Calculated properties

crystal & system & method & remark & result \\
\hline
amorphous HfO₂ with 6.7 OH/nm² & reaction [C6H5S]* + HfCl4 → Cl* + [C6H5S]HfCl3 at a full inhibitor layer of benzenethiol (bound by PhSH + OH* → C6H5S* + H2O; 4.2 per nm²), in-plane cell area 1.19 nm² & r2SCAN+rVV10 & one patch of a glass that a learned potential made; other bonds change too & Bader charge on the reacting S atom in the transition state -0.54 e; Bader charge on the reacting Cl atom in the transition state -0.71 e \\
Cu(100), with half a layer of Cl in fourfold hollows (c(2×2)) & reaction BuSH → SBu* + H* (by S-H scission, on the surface's metal atoms; BuSH = butanethiol), in-plane cell area 1.01 nm² & r2SCAN+rVV10 & other bonds change too & Bader charge on the reacting S atom in the transition state -0.26 e; Bader charge on the reacting H atom in the transition state -0.04 e \\
bare Co(0001) & reaction BuSH → SBu* + H* (by S-H scission; BuSH = butanethiol), 0.84 nm² cell & r2SCAN+rVV10 & - & Bader charge on the reacting S atom in the transition state -0.24 e; Bader charge on the reacting H atom in the transition state -0.03 e \\
bare C54-phase TiSi₂(001) & reaction [C4H9S]* + Ru(tmm)(CO)3 → [C4H9S]Ru(tmm)(CO)2* + CO (Ru(tmm)(CO)3 = tricarbonyl(trimethylenemethane)ruthenium) at a full inhibitor layer of butanethiol (bound by BuSH → C4H9S* + H*; 5.1 per nm²), less one molecule per cell,, in-plane cell area 1.57 nm² & r2SCAN+rVV10 & an unconfirmed saddle; the slab has a lower form & Bader charge on the reacting S atom in the transition state -0.52 e; Bader charge on the reacting Ru atom in the transition state 0.85 e; Bader charge on the reacting C atom in the transition state 1.13 e \\
bare TiN(100) & reaction BuSH → SBu* + H* (by S-H scission, on the surface's metal atoms; BuSH = butanethiol), 1.16 nm² cell & r2SCAN+rVV10 & a structure isn't fully relaxed & Bader charge on the reacting S atom in the transition state -0.34 e; Bader charge on the reacting H atom in the transition state -0.22 e \\
model ruthenium native oxide, disordered RuO₂ on Ru(0001), OH density 3.8 per nm² & reaction [C4H9S]* + Ru(tmm)(CO)3 → [C4H9S]Ru(tmm)(CO)2* + CO (Ru(tmm)(CO)3 = tricarbonyl(trimethylenemethane)ruthenium) at a full inhibitor layer of butanethiol (bound by BuSH + OH* → C4H9S* + H2O; 3.8 per nm²), in-plane cell area 1.57 nm² & r2SCAN+rVV10 & one patch of a glass that a learned potential made & Bader charge on the reacting S atom in the transition state -0.23 e; Bader charge on the reacting Ru atom in the transition state 0.81 e; Bader charge on the reacting C atom in the transition state 1.18 e \\
bare tungsten(110) & reaction [C2H5S]* + Mo(CO)6 → [C2H5S]Mo(CO)5* + CO at a full inhibitor layer of ethanethiol (bound by EtSH → C2H5S* + ½ H2; 6.1 per nm²), less one molecule per cell,, in-plane cell area 1.48 nm² & r2SCAN+rVV10 & an unconfirmed saddle; other bonds change too & Bader charge on the reacting S atom in the transition state -0.58 e; Bader charge on the reacting Mo atom in the transition state 1.43 e; Bader charge on the reacting C atom in the transition state 1.14 e \\
NH₂/NH-terminated amorphous Si₃N₄ (4.3 NH₂/nm², 4.3 NH/nm²) & reaction [C2H4S2]H* + HfCl4 → [C2H4S2]HfCl3* + HCl at a full inhibitor layer of 1,2-ethanedithiol (bound by ethanedithiol + NH2* → C2H5S2* + NH3; 3.4 per nm²), in-plane cell area 1.16 nm² & r2SCAN+rVV10 & one patch of a glass that a learned potential made; the reference layer relaxed to a lower form; the slab has a lower form & Bader charge on the reacting S atom in the transition state -0.60 e; Bader charge on the reacting H atom in the transition state 0.34 e; Bader charge on the reacting Hf atom in the transition state 2.35 e; Bader charge on the reacting Cl atom in the transition state -0.42 e \\
Cu₂O(100) with 5.6 bridging OH/nm² (model of native copper oxide) & reaction C4H9S* + H2 → BuSH + H* at a full inhibitor layer of butanethiol (bound by BuSH + OH* → C4H9S* + H2O; 5.6 per nm²), in-plane cell area 1.43 nm² & r2SCAN+rVV10 & - & Bader charge on the reacting S atom in the transition state -0.31 e \\
bare ruthenium(0001) & reaction MeSH → CH3S* + H* (MeSH = methanethiol), in-plane cell area 1.01 nm² & r2SCAN+rVV10 & - & Bader charge on the reacting S atom in the transition state -0.13 e; Bader charge on the reacting H atom in the transition state -0.03 e \\